First-principles data

individual Mn atom on the (111) surface of Cu by transition-state theory on r2SCAN+rVV10 (remark: this method missed its lab check on barriers; only a scale, as the barrier is under 3 kT) => site-to-site jump frequency per path along the easiest direction at 25 °C 5.2e+11 s⁻¹, site-to-site jump frequency per path along the easiest direction at 100 °C 6.5e+11 s⁻¹, site-to-site jump frequency per path along the easiest direction at 250 °C 8.5e+11 s⁻¹, site-to-site jump frequency per path along the easiest direction at 400 °C 9.8e+11 s⁻¹